{"compound": "VW4O12", "space_group": "I4/mmm, tetragonal", "system": "Va(W) (q = 0) defect, 34-atom cell, from the pure elements", "method": "DFT-PBEsol", "remark": "doubtful", "formation energy E_f [eV]": 0.93}
{"compound": "Zr4NiSi4", "space_group": "C2/m, monoclinic", "system": "V(Si) (q = 0) defect (9-fold site), 27-atom cell, from the pure elements", "method": "MACE-MPA-0 (machine-learned potential)", "formation energy E_f [eV]": 2.60}
{"compound": "BaCuAs", "space_group": "P6_3/mmc, hexagonal", "system": "V(Ba) (q = 0) defect, 24-atom cell, from the pure elements", "method": "DFT-r2SCAN", "remark": "doubtful", "formation energy E_f [eV]": 3.81}
{"compound": "PtPd14Cu", "space_group": "Amm2, orthorhombic", "system": "Pt(Pd) (q = 0) defect (site 3 of 7), 48-atom cell, from the pure elements", "method": "DFT-PBEsol", "formation energy E_f [eV]": -0.09}
{"compound": "Cs2NaVI6", "space_group": "P-3m1, trigonal", "system": "Cs(i) (q = 0) defect, 30-atom cell, from the pure elements", "method": "PET-OMat-S (machine-learned potential)", "formation energy E_f [eV]": -1.65}
{"compound": "Ga6Al2As7Sb", "space_group": "Pmm2, orthorhombic", "system": "V(Al) (q = 0) defect, 32-atom cell, from the pure elements", "method": "DFT-HSE06", "remark": "doubtful: it includes the strain energy of another functional's geometry", "formation energy E_f [eV]": 4.65}
{"compound": "In3Ga2AlAs6", "space_group": "Pm, monoclinic", "system": "Ga(i) (q = 0) defect, 24-atom cell, from the pure elements", "method": "r2SCAN+D4", "remark": "doubtful", "formation energy E_f [eV]": 2.68}
{"compound": "RhCu5", "space_group": "R32, rhombohedral", "system": "V(Cu) (q = 0) defect (next to 10 Cu and 2 Rh), 24-atom cell, Cu-rich", "method": "DFT-PBEsol", "formation energy E_f [eV]": 1.30}
{"compound": "InSb2Se3", "space_group": "P-3m1, trigonal", "system": "Sb(i) (q = 0) defect, 48-atom cell, from the pure elements", "method": "MS1", "remark": "doubtful: it includes the strain energy of another functional's geometry", "formation energy E_f [eV]": 2.05}
{"compound": "Zr5RuSb3", "space_group": "P6_3/mcm, hexagonal", "system": "V(Sb) (q = 0) defect, 36-atom cell, from the pure elements", "method": "r2SCAN+SOC", "remark": "doubtful: it includes the strain energy of another functional's geometry", "formation energy E_f [eV]": 3.16}
{"compound": "ordered Cd0.5Zn0.5Se", "space_group": "I-42d, tetragonal", "system": "Zn(Cd) (q = 0) defect, 32-atom cell, from the pure elements", "method": "SevenNet-0 (machine-learned potential)", "formation energy E_f [eV]": -0.09}
{"compound": "Pb7SSe2Te4", "space_group": "P1", "system": "neutral S-on-Pb antisite (site 1 of 7), 28-atom cell, from the pure elements", "method": "DFT-HSE06", "remark": "doubtful: it includes the strain energy of another functional's geometry", "formation energy E_f [eV]": 2.17}
{"compound": "LiCuAl2Se4", "space_group": "I-42m, tetragonal", "system": "V(Cu) (q = 0) defect, 32-atom cell, from the pure elements", "method": "WC", "remark": "doubtful: it includes the strain energy of another functional's geometry", "formation energy E_f [eV]": 0.48}
{"compound": "Ta3Mo3Al2C4", "space_group": "P-3m1, trigonal", "system": "V(Mo) (q = 0) defect (3-fold site), 48-atom cell, from the pure elements", "method": "DFT-PBEsol", "formation energy E_f [eV]": 1.57}
{"compound": "CsCrSe2", "space_group": "R-3m", "system": "neutral Cs vacancy, 52-atom cell, from the pure elements", "method": "DFT-PBEsol", "formation energy E_f [eV]": 1.36}
{"compound": "Ag4Cu3", "space_group": "I4mm", "system": "neutral O interstitial, 35-atom cell, Ag-rich", "method": "SevenNet-l3i5 (machine-learned potential)", "formation energy E_f [eV]": -0.34}
{"compound": "Ti4RuNi3Si4", "space_group": "Pm, monoclinic", "system": "Ru(Ti) (q = 0) defect (site 1 of 4), 24-atom cell, from the pure elements", "method": "DFT-PBEsol", "formation energy E_f [eV]": 0.87}
{"compound": "Hf5Sb3", "space_group": "Fmmm, orthorhombic", "system": "V(Hf) (q = 0) defect (4-fold site), 32-atom cell, Hf-rich", "method": "DFT-HSE06", "remark": "doubtful: it includes the strain energy of another functional's geometry", "formation energy E_f [eV]": 1.21}
{"compound": "LaRuIn5", "space_group": "P4/mmm", "system": "neutral Ru interstitial, 28-atom cell, from the pure elements", "method": "optB88-vdW", "remark": "doubtful: it includes the strain energy of another functional's geometry", "formation energy E_f [eV]": 1.22}
{"compound": "In2Ga6As3Sb5", "space_group": "Fmm2, orthorhombic", "system": "Sb(i) (q = 0) defect, 32-atom cell, from the pure elements", "method": "DFT-r2SCAN", "formation energy E_f [eV]": 3.50}
{"compound": "Cd3STe2", "space_group": "Imm2", "system": "neutral Te vacancy, 30-atom cell, from the pure elements", "method": "PET-OMat-S+D3(BJ) (machine-learned potential)", "formation energy E_f [eV]": 2.26}
{"compound": "Co2PdNi", "space_group": "I-4m2", "system": "neutral Pd vacancy, 32-atom cell, from the pure elements", "method": "DFT-r2SCAN", "formation energy E_f [eV]": 1.79}
{"compound": "Rb2Te5", "space_group": "C2/m, monoclinic", "system": "V(Te) (q = 0) defect (3-fold site), 28-atom cell, Rb-rich", "method": "DFT-PBEsol", "formation energy E_f [eV]": -0.18}
{"compound": "K3ReC4N4O2", "space_group": "P-1, triclinic", "system": "V(O) (q = 0) defect, 28-atom cell, from the pure elements", "method": "DFT-HSE06", "remark": "doubtful", "formation energy E_f [eV]": 3.55}
{"compound": "Rh3CuAl2", "space_group": "P4/mmm, tetragonal", "system": "Cu(Rh) (q = 0) defect (8-fold site), 24-atom cell, from the pure elements", "method": "DFT-r2SCAN", "formation energy E_f [eV]": 0.53}
{"compound": "SnGe3Si2N8", "space_group": "C2/m, monoclinic", "system": "V(Ge) (q = 0) defect (4-fold site), 28-atom cell, from the pure elements", "method": "DFT-PBEsol", "remark": "doubtful: the cell isn't fully relaxed", "formation energy E_f [eV]": 7.79}
{"compound": "PdZn3", "space_group": "C2/m", "system": "neutral Pd vacancy, 32-atom cell, Pd-rich", "method": "DFT-r2SCAN", "formation energy E_f [eV]": 1.81}
{"compound": "HfZr3SeTe7", "space_group": "Pm, monoclinic", "system": "V(Te) (q = 0) defect (site 2 of 7), 24-atom cell, from the pure elements", "method": "r2SCAN+D3(BJ)", "formation energy E_f [eV]": 3.36}
{"compound": "WTiO4", "space_group": "P21", "system": "neutral O vacancy (site 4 of 4), 24-atom cell, from the pure elements", "method": "DFT-r2SCAN", "formation energy E_f [eV]": 5.06}
{"compound": "Pt5Ag7", "space_group": "Pm, monoclinic", "system": "V(Pt) (q = 0) defect (site 1 of 5), 36-atom cell, Ag-rich", "method": "DFT-PBEsol", "formation energy E_f [eV]": 1.61}
{"compound": "AgGa2Se4", "space_group": "P-42m, tetragonal", "system": "O(i) (q = 0) defect, 28-atom cell, from the pure elements", "method": "MACE-MPA-0 (machine-learned potential)", "formation energy E_f [eV]": -1.41}
{"compound": "Zr3AlC", "space_group": "Cmcm, orthorhombic", "system": "V(C) (q = 0) defect, 30-atom cell, from the pure elements", "method": "MACE-MPA-0 (machine-learned potential)", "formation energy E_f [eV]": 2.40}